Simulation summary

HSE06 hybrid DFT run on Cd2Mg3ZnTe6 (P1) (remark: doubtful: it includes the strain energy of another functional's geometry) finished: ΔE_mix vs. Imm2 CdZn2Te3 and Imm2 CdMg2Te3 = 3.853 meV atom⁻¹